Pd2Al (C2/m, monoclinic) by r²SCAN (remark: without LO-TO splitting) -> highest optical phonon frequency at Γ 390 cm-1